Calculated properties

Compound, Space group, Case, Functional, Remark, Result
Ta2Cu2Si2AsP, "P4mm, No. 99", -, HISS+SOC, -, volume per atom 14 Å3/atom
ZrHfZn, I4mm, -, r2SCAN, -, theoretical density 9.287 g/cm3; average nearest-neighbour interatomic distance 2.900 Å; a 3.263 Å; c lattice constant 11.26 Å; average nearest-neighbor distance at the 13-coordinate Hf site 3.121 Å
BaTeF6, "C2/m, No. 12", at the lattice parameters of SrTeF6, r2SCAN, -, softest optical mode frequency at q = 0 (negative if unstable) -107.3 cm^-1; isotropically averaged refractive index n(λ → ∞) 1.469
CuAgZnGeS4, "I-4, No. 82", +1.12% [110]/[001] shear strain, PET-OMAD-S (machine-learned potential), without LO-TO splitting, ω_max(Γ) 357 cm^-1
Cr3N, "P6322, No. 182", "(0001) in-plane biaxial strain of -4.5%, no out-of-plane cell relaxation", PET-OMat-S (machine-learned potential), without LO-TO splitting, ω_max(Γ) 764 cm^-1
HfTa3CN3, "P3m1, No. 156", -, optB88-vdW, -, density of states within about 0.2 eV of the Fermi energy 0.373 states/eV per atom
SbInSe2, "R-3m, No. 166", -, r2SCAN, -, formation energy per atom -0.3 eV per atom
CdBe3SeTe3, "Amm2, No. 38", -, r2SCAN, -, electron band mass 0.22 m₀
Cd3HgTe4, "Amm2, No. 38", -, r²SCANh, -, volume per atom 37 Å3/atom
HgZn5S5Se, P3m1, -, PET-MAD-S 1.6 (machine-learned potential), -, elastic tensor component C44 23.78 GPa; polycrystalline Poisson's ratio ν (Hill average) 0.319; longitudinal sound velocity vl (polycrystalline) 4.585 km/s; vt (polycrystal) 2.365 km/s; Debye temperature from elastic wave velocities 285.4 K
Mg2HgZn3Te6, "P3m1, No. 156", -, r2SCAN, doubtful, κph ∥ c at room temperature 1.376 W/(m K)
CsRbK2OI2, "I4mm, No. 107", -, N12, -, softest optical mode frequency at q = 0 (negative if unstable) 32.52 cm^-1; mean high-frequency relative permittivity 2.921; isotropically averaged refractive index n(λ → ∞) 1.709